DFT results

| Crystal | Space group | Case | Method | Remark | Result |
|---|---|---|---|---|---|
| adsorbate-free m-WO3(001) | - | ligand transfer O* + SOCl2 → O-SOCl* + Cl*, which hands Cl to a top W atom (originally bonded to 5 O), surface area of 1.08 nm² per cell | r2SCAN+rVV10 | - | zero-point correction to the activation barrier from the adsorbed state -0.02 eV; ZPE correction to the transition-state energy (vs. separated reactants) 0.02 eV; zero-point correction to the adsorption energy before reaction 0.04 eV |
| amorphous In-Ga-Zn oxide (In:Ga:Zn = 2:1:2) | - | O atom (bonded to 2 In and 1 Ga; 3.42 Å from the defect) at an O vacancy holding one H (charge +1; as H on metal; the missing O was bonded to 1 In, 1 Ga and 1 Zn; nearest metals Ga at 1.8 Å, Zn at 1.9 Å, In at 2.2 Å, In at 3.5 Å and Ga at 3.5 Å) | r2SCAN | not checked against measurements; a learned potential made the glass; without the cell's charged background, about 0.2 eV higher per unit of positive charge; with the core hole its sign may differ | initial-state O 1s core-level binding energy shift relative to the O average in the defect-free film -0.25 eV; initial-state ΔBE(O 1s) vs. the same atom without the defect 0.21 eV |
| zinc-blende SiGe | F-43m | interstitial Ge, an ordered alloy, charge 0, atom: Ge with 3 Ge at 2.43 to 2.63 Å and 4 Si at 2.49 to 2.92 Å, part of the defect | r2SCAN ΔSCF | such values missed their lab check; metastable, as the same atoms form a lower defect; one k-point can split like atoms by about 0.3 eV | Ge 2p core-electron binding energy shift (ΔCEBE) relative to the pristine lattice -0.08 eV; Ge 2p initial-state CLS vs. defect-free bulk 0.08 eV; final-state contribution to the Ge 2p core-level shift relative to the perfect crystal -0.16 eV |
| BuSH adsorbed on amorphous SiO2 with 2.1 OSiMe3 and 2.1 OH per nm² | - | coverage 0.69 × 10¹⁴ cm⁻², molecular state | r2SCAN+rVV10 | not checked against measurements; one small patch, and a learned potential made the glass; the surface is metastable, as it has a lower form | E_ads (negative for stable adsorption) -0.66 eV |
| ZnGaInO4 | P2/m | oxygen–zinc divacancy (Va_O–Va_Zn), Ga and Zn ordered in rows, charge +1, spin 1/2, on the O site with 2 Ga and 2 Zn at a mean 1.99 Å, about C1 symmetry, nucleus: O with 3 In at 2.21 to 2.22 Å, with the most spin | r2SCAN on HSE06 geometries | in a test radical the isotropic part was over 25% off the all-electron value | ¹⁷O isotropic hyperfine coupling constant -82.0 MHz; A_dip(¹⁷O) (A∥ = A_iso + 2A_dip) -92.7 MHz |
| lone Ir adatom on a suspended 1H-MoS2 sheet, one layer thick, strained 4% in biaxial tension, with two nearest S vacancies on opposite surfaces | - | - | RPBE on r2SCAN+rVV10 geometries | the same calculation in r2SCAN+rVV10 missed its lab check | maximum binding energy over all sites, relative to the free atom (positive = bound) 5.60 eV; transition-state energy for penetration relative to the free atom -5.08 eV; ΔE at the most stable site, relative to an adatom on the defect-free sheet -2.90 eV; saddle-point energy for permeation through the sheet, relative to an adatom on the pristine sheet -2.37 eV |
| O vacancy near the interface of HfO2/SiO2 on the Si(110) substrate | - | 1.5 Å into the amorphous HfO2 from interface 2, the first interface of SiO2 with HfO2, at a site bonded to 3 Hf, Fermi level at the VBM of Si, against O2 molecules | HISS | one site in one model; not checked against measurements | formation energy of the +1 charge state 5.32 eV; formation energy of the 0 charge state 6.28 eV |
| gas-phase dissociative ionization e⁻ + WPhCl5 → WPhCl4⁺ + Cl + 2 e⁻ | - | - | r2SCAN-D4//ωB97X-D3(BJ) | not checked against measurements | minimum energy thermochemically required for the reaction at 0 K 9.68 eV |
| an extra Sb atom in porous organosilicate glass (SiCOH) with two methyl groups to three Si | - | charge 0, mean over cells | r2SCAN | the glass is a bond-switching model | Sb Bader charge, initial configuration of migration 0.46 e; net magnetic moment (spin) before the hop 1 μ_B; nearest-neighbour distance of Sb in the initial state of migration 2.02 angstrom; elastic strain energy of the glass network at the start of migration 4.41 eV |
| ring opening of adsorbed cyclo[C(C)CHCHCHCH] to CHCHCHCHCC* on Mo(110) | - | - | rev-vdW-DF2 | - | stretched C–C distance of the dissociating bond in the transition state 2.00 angstrom; imaginary frequency of the transition state (magnitude, rigid slab) 353 1/cm; net Bader charge of the adsorbate at the transition state -1.86 e; change in forward activation energy on including zero-point energy -0.05 eV |
| gas-phase formation of HfClF3 and Al(CH3)2F from HfF4 and Al(CH3)2Cl via ligand exchange | - | - | collision-limit rate theory on PBE0-D3(BJ)//ωB97X-D3(BJ) | not checked against measurements; no saddle was found, and the real rate may be far lower; the pair may be trapped as a complex | log10 of an upper limit on the rate constant (cm³ molecule⁻¹ s⁻¹) at 100 °C in the high-pressure limit -9.6; log10 of an upper limit on the rate constant (cm³ molecule⁻¹ s⁻¹) at 200 °C in the high-pressure limit -9.6; log10 of an upper limit on the rate constant (cm³ molecule⁻¹ s⁻¹) at 300 °C in the high-pressure limit -9.6; log10 of an upper limit on the rate constant (cm³ molecule⁻¹ s⁻¹) at 400 °C in the high-pressure limit -9.5 |
| one Rh atom on a perfect, vacancy-free 1H-TaS2 ML sheet (freestanding) | - | adsorbed state, relaxed | rev-vdW-DF2 | the same calculation in r2SCAN+rVV10 missed its lab check | distance of the atom from the monolayer mid-plane 1.75 angstrom |
| clean Cu(111) | - | full inhibitor layer of ethanethiol (bound by EtSH → C2H5S* + ½ H2), 1.48 nm² periodic slab, molecular surface concentration 6.1 nm⁻² | RPBE//r2SCAN+rVV10 | r2SCAN+rVV10 missed its lab check on layers' densities and losses | average reaction energy per molecule -0.12 eV; reaction energy of putting back the most weakly held molecule 0.12 eV |
| the reaction Ru(C6H6)* → Ru(cyclo[CCHCHCHCHCH])* + H* on Al-terminated RuAl(100) | - | - | harmonic transition-state theory on optB88-vdW//rev-vdW-DF2 | the same calculation in rev-vdW-DF2 missed its lab check on barriers | lg(k_fwd/s⁻¹) at 200 °C -9.1; lg(k_fwd/s⁻¹) at 300 °C -5.3; lg(k_fwd/s⁻¹) at 400 °C -2.6; log10 kb (s⁻¹ per site, unit coverages) at 300 °C 2.6 |
| gaseous Ni(O)H⁺ | - | triplet, rearranged, cation of: hydridooxonickel | ωB97X-D3(BJ) | - | zero point energy (ZPE) 0.319 eV |
| Ta-doped 2H-WS2 (P63/mmc, 12.5% of W sites substituted, 2.3×10²¹ cm⁻³) | - | bulk layered material, ordered neutral dopants, lattice constants fixed at pristine r2SCAN+rVV10 values, SOC neglected | HSE06 on r2SCAN+rVV10 geometries | this method missed its lab check | c-axis optical effective mass of the pure host with the Fermi level rigidly shifted to give the same hole density 1.11 m_0; hole optical effective mass perpendicular to c from the rigid bands of the pristine host at equal carrier density 0.677 m_0 |